At the r²SCAN level, LaMn$_2$SbBi (#156) shows a density of states within about 0.2 eV of the Fermi energy of 0.476 states/eV per atom, a near-E$_F$ spin polarization of -0.42 % and a largest atomic spin magnetic moment of 3.958 Bohr magnetons.
According to LDA, ZrTiSi$_2$ (#26) (-2% strain applied along the [100] axis) has a density of states within about 0.2 eV of the Fermi energy of 0.319 states/eV per atom, an E(ε) − E(0) of 4.329 meV atom⁻¹ and a tension-positive uniaxial stress of -4.219 GPa.
At the RPBE level, Pd$_2$RuNiGe$_2$ (#187) (2.5 GPa) shows a density of states within about 0.2 eV of the Fermi energy of 0.543 states/eV per atom.
According to GGA-PBE, MoSn$_2$S$_2$Se$_4$ (#164) (3 GPa) (remark: doubtful) has a density of states within about 0.2 eV of the Fermi energy of 0.195 states/eV per atom.